Calculated properties

BiSeCl (bismuth selenochloride) (Pnma, No. 62)
functional: r2SCAN+rVV10
bulk elastic modulus: 27 GPa

La<sub>2</sub>Al<sub>2</sub>Ge<sub>3</sub> (R-3m, No. 166)
functional: r²SCAN
bulk elastic modulus: 67 GPa

Sc<sub>5</sub>Ge<sub>2</sub>Te<sub>2</sub> (Cmce, No. 64)
functional: PBEsol
bulk elastic modulus: 79 GPa

Zr<sub>2</sub>V<sub>3</sub>Fe (R-3m, No. 166)
functional: r²SCAN
bulk elastic modulus: 117 GPa